1. TaPt2S3Se3 (P3m1), neutral Ta vacancy, 36-atom cell, from the pure elements: rVV10 energy of formation 2.67 eV
2. ordered Hg0.5Zn0.5Te (C222): r2SCAN+D4 theoretical widest band gap in the vicinity of the Fermi level 0.542 eV, theoretical occupied-unoccupied gap 0.542 eV
3. ordered Ga0.2Al0.8N (I4/m), Pb atom occupying a Ga lattice site (Pb_Ga), substituted fraction x = 1/4: DFT (r2SCAN) total spin magnetic moment of the cell 1 μ_B, largest on-site spin moment 0.218 μ_B
4. O3SrTc (C2/m), (100) surface, d_slab = 18.2 Å: hybrid DFT (HSE06) electron affinity 2.62 eV
5. BrCl5PtTl2 (I4mm), (100) surface, d_slab = 6.9 Å: MACE-MPA-0 (machine-learned potential) surface energy 0.07 J/m2
6. GaIn3P6Sc2 (C222): DFT (r2SCAN) formation energy per atom -0.62 eV per atom
7. HfSi6TaZr (P2), neutral Zr vacancy (V_Zr), 36 atoms per supercell: HSEsol electronic density of states near the Fermi level (within about 0.4 eV) 0.266 states/eV per atom
8. Pt2ScZn (I4/mmm), neutral Pt-on-Zn antisite (Pt_Zn), 32 atoms per supercell: DFT (r2SCAN) average outward displacement of the defect's nearest neighbors 0.009 Å, largest displacement magnitude among host-lattice atoms 0.104 Å